DFT results

Mo3Ru3Co [R3m] by PET-OMat-S (machine-learned potential) -> volume 14 Å³ per atom
CoNi3Si8 [No. 65] by RPBE -> volume 14 Å³ per atom